Calculated properties

crystal	case	theory	remark	result
CHCNH* on Al/Cu-terminated η2-CuAl(001), Miller indices in the b < c < a setting	-	RPBE//rev-vdW-DF2	the same calculation in rev-vdW-DF2 missed its lab check	formation energy E_f with respect to gaseous CH4, NH3 and H2 3.56 eV
F occupying the oxygen site in amorphous 2:3:1 In-Ga-Zn oxide	at an O site originally bonded to Ga at 1.91 Å, Zn at 1.95 Å, Zn at 1.98 Å, In at 2.20 Å, Fermi level at the conduction band minimum, against ½F2 and ½O2	r²SCAN	a learned potential made the glass; not checked against measurements; one site in one model; a lower form of another sort isn't counted	formation energy at charge +1 -0.53 eV
ZrF2 at Al-terminated ZrAl3(110) (D0₂₃ phase)	-	r²SCAN+rVV10//rev-vdW-DF2	the same calculation in rev-vdW-DF2 missed its lab check	formation energy relative to Zr(s), HF(g) and H2(g) -4.42 eV
Pt(CH3)3Cp adsorbed on Si-terminated PtSi(011) (axes b < a < c) precovered with 2.5 H per nm²	1.58 nm² cell	rev-vdW-DF2	this method missed its lab check on clean surfaces	formation energy (against Pt(CH3)3Cp(g)) -0.81 eV; change in adsorption energy relative to the clean surface (positive = weaker binding) 0.02 eV
atomic H adsorbed on Al/Ni-terminated NiAl(110) precovered with 2.4 dmap per nm²	1.64 nm² cell, dmap: 1-dimethylamino-2-propoxide	RPBE//rev-vdW-DF2	the same calculation in rev-vdW-DF2 missed its lab check on clean surfaces; the layer rearranges into a lower form than its reference	formation energy w.r.t. H2 gas -0.18 eV
Ru(CO)2 adsorbed on Ru/Si-terminated CsCl-type RuSi(110) precovered with 8.2 SiCl per nm²	0.97 nm² cell	optB88-vdW//rev-vdW-DF2	the same calculation in rev-vdW-DF2 missed its lab check on clean surfaces; the surface itself rearranges; the layer rearranges into a higher form than its reference, and a lower one may exist; the layer has a lower arrangement that the search missed; the search may have missed a lower arrangement of the layer; the layer is metastable	formation energy referenced to solid Ru and gas-phase CH4, H2O and H2 3.29 eV; change in adsorption energy relative to the clean surface (positive = weaker binding) 0.36 eV
C2H5 adsorbed on Ru(0001) precovered with 1.3 dmpd per nm²	1.59 nm² cell, dmpd: 2,4-dimethylpentadienyl	RPBE//rev-vdW-DF2	the same calculation in rev-vdW-DF2 missed its lab check on clean surfaces	energy of formation from CH4(g) and H2(g) 1.86 eV
a Ga vacancy near the interface of HfO2 on GaAs(110)	5.0 Å into the GaAs from interface 2, the lower (110) face of GaAs against HfO2, at a site bonded to 4 As, Fermi level at the VBM of GaAs, against α-Ga	HISS	one site in one model; the defect moves or rebonds away from this site; a hybrid's energy for a metal is a doubtful reference; not checked against measurements	formation energy of the defect with charge q = +3 3.19 eV; formation energy of the defect with charge q = +2 3.65 eV; formation energy of the defect with charge q = +1 3.48 eV; formation energy of the defect with charge q = 0 4.59 eV